With optB88-vdW//r2SCAN+rVV10, we obtain for the reaction O-H* + Ru(tmm)(CO)3 → O-Ru(CO)3(tmm·H)* (Ru(tmm)(CO)3 = tricarbonyl(trimethylenemethane)ruthenium) at a full inhibitor layer of trimethoxy(phenyl)silane (bound by SiPh(OMe)3 + H* → SiC8H11O2* + CH4O; 2.1 per nm²) on amorphous SiO2 with 4.1 OH/nm² (cell footprint 1.45 nm²) (remark: not checked against measurements; one patch of a glass that a learned potential made; the slab has a lower form) a transition-state energy relative to the separated reactants of 0.86 eV, an Ea from the adsorbed state of 1.71 eV, a shift of the transition-state energy by the inhibitor, inhibited less uninhibited surface, each at its best site of 0.96 eV and an energy of the adsorbed products relative to the separated reactants of -0.15 eV.
With PBE0-D3(BJ), we obtain for the gas-phase reaction SnH2(CO) → SnH2 + CO an initial-state Sn-C bond length for the ligand that is lost of 2.317 angstrom, a total WMBO to the leaving ligand of 0.72, a relaxed force constant of the bond that breaks of 68 N/m, a q_Bader(leaving ligand) in the reactant of -0.07 e and an electronic bond dissociation energy without fragment relaxation of 64 kJ mol⁻¹.